DFT results

Task: estimate the r²SCAN+U with independent particles and r²SCAN+U's gap, at long wavelengths result for Fe$_{17}$O$_{18}$ (P$\bar{1}$).
Answer: long-wavelength birefringence in the independent-particle approximation 0.136 and static refractive index in the independent-particle approximation 2.33

Task: estimate the linear response in r²SCAN result for Mg$_{2}$In$_{6}$Sn (P$\bar{1}$).
Answer: dimensionless e-ph coupling constant 1.03

Task: estimate the r2SCAN result for NaHf2ZrN4 (R3m).
Answer: volume 12.4 Å^3/atom

Q: What does r²SCAN+rVV10 give for Sc$_{2}$OsPd (Fm$\bar{3}$m)?
A: The shear modulus G is 67 GPa and the E-modulus is 176 GPa.

Q: What does r²SCAN+rVV10 give for TlSeS (C2) (remark: with spin-orbit coupling)?
A: The E$_{hull}$ (compound itself excluded from the hull) is 59 meV/atom.

Q: What does r²SCAN+rVV10 give for KNa$_{2}$VO$_{4}$ (I$\bar{4}$2m)?
A: The volume is 14.6 Å^3/atom.

Q: What does r2SCAN give for ordered Mg$_{0.8}$Zn$_{0.2}$Se (P2$_{1}$) (temperature: 300)?
A: The maximum directional lattice thermal conductivity at room temperature from the Boltzmann transport equation with r2SCAN is 13.34 W m⁻¹ K⁻¹, the average lattice thermal conductivity κ$_{L}$ at room temperature without isotope scattering (Boltzmann transport equation, r2SCAN) is 13.02 W m⁻¹ K⁻¹, the τ$_{4ph}$⁻¹/τ$_{tot}$⁻¹ for heat-carrying modes (r2SCAN-BTE, T = 300 K) is 14.6 %, the cutoff MFP giving half of the total lattice thermal conductivity at room temperature by the BTE with the r2SCAN meta-GGA is 135.7 nm, the phononic thermal conductivity κ$_{ph}$ parallel to the crystallographic a axis at room temperature from the BTE at the r2SCAN level is 12.11 W m⁻¹ K⁻¹ and the lattice thermal cond. κ$_{latt}$ ∥ b (T = 300 K, r2SCAN, Boltzmann eq.) is 13.34 W m⁻¹ K⁻¹.

Q: What does r2SCAN give for Hf$_{3}$IrN (Cmcm)?
A: The volume is 16.2 Å^3/atom.

Task: estimate the r2SCAN result for quadruple perovskite TmCu3Mn4O12 (Im-3) (remark: 4f moments left out).
Answer: magnetic moment 0.50 μ_B/atom

Q: What does r2SCAN give for YHf$_{2}$N$_{3}$ (I4/mmm)?
A: The volume is 12.4 Å^3/atom.

Q: What does r2SCAN give for the (102) surface of La4CoNi (Pmc21) (no spin)?
A: The surface formation energy is 0.86 J m⁻².

Q: What does HSE06 give for Y$_{2}$CrSbO$_{7}$ (Imma)?
A: The computed minimum direct band gap is 3.97 eV.